willemite-II silicon nitride in I-43d, neutral interstitial O atom, 56-atom host supercell | PBE0+D4 | computed largest E_g near the Fermi energy: 5.910 eV | computed E_LUMO − E_HOMO: 5.910 eV; vs observed: undoped Si3N4 (amorphous): band gap = 5.0 eV (approximate value)
B2 potassium bromide, Se dopant on a Br site, substituted fraction x = 1/16 | DFT-PBEsol | computed largest E_g near the Fermi energy: 3.226 eV | computed E_LUMO − E_HOMO: 0.000 eV; vs observed: undoped KBr (rock salt, Fm-3m): band gap = 7.4 eV (mostly low-temperature values)